Simulation summary

When Al₃BP₄ in P4̄3m is calculated with LDA (remark: doubtful), the static dielectric constant is 11.3.
When aluminum orthotantalate in Cmmm is calculated with PBEsol, the static dielectric constant is 39.9.
When TiGe2O6 in C2 is calculated with PBEsol, the static dielectric constant is 6.7.
When NaSbSSe in R3m is calculated with PBE (remark: doubtful), the static dielectric constant is 89.3.
When GaAl₃PSb₂As in Pm is calculated with PBEsol (remark: doubtful), the static dielectric constant is 13.5.
We ran LDA on ZnCdTe₂ in P4̄m2 (remark: doubtful) and found that its static dielectric constant is 11.9.
When zinc monoxide in F4̄3m is calculated with PBE (remark: doubtful), the static dielectric constant is 13.0. As measured, ZnO (P63mc) has a static permittivity of 9 (300 K, bulk material).
We ran PBE on In₄ScAlN₆ in Cm (remark: doubtful) and found that its static dielectric constant is 13.0.
When Cd₂HgZnS₄ in Amm2 is calculated with PBEsol (remark: doubtful), the static dielectric constant is 12.6.
When Mg₃ZnCd₂Te₆ in P31m is calculated with PBEsol (remark: doubtful), the static dielectric constant is 9.6.
We ran PBEsol on Mg₃Si₂GeN₆ in P31m (remark: doubtful) and found that its static dielectric constant is 10.2.
We ran PBE on AlGa₃O₆ in R3 and found that its static dielectric constant is 14.8.